Computed values

## bare Cu(111) versus α-cristobalite SiO2(101) with 4.9 Cl per nm², initial uptake of HfCl4 with no inhibitor, precursor supplied at 10 Pa
transition-state theory on r2SCAN+rVV10 (no better than guessing on published processes) results
remark: this method missed its lab check on sticking probabilities; first steps on ideal surfaces, not a film's selectivity; the limits are for a further step that takes 1 s or no time; this approach missed its lab check on selectivity
lower limit of log10 of the uptake rate on Cu(111) over that on chlorinated cristobalite (150 °C): 27.6
lower limit of log10 of the uptake rate on Cu(111) over that on chlorinated cristobalite (250 °C): 20.2
lower limit of log10 of the uptake rate on Cu(111) over that on chlorinated cristobalite (350 °C): 15.2
upper limit of log10 of the uptake rate on Cu(111) over that on chlorinated cristobalite (150 °C): 36.5
upper limit of log10 of the uptake rate on Cu(111) over that on chlorinated cristobalite (250 °C): 32.8
upper limit of log10 of the uptake rate on Cu(111) over that on chlorinated cristobalite (350 °C): 30.2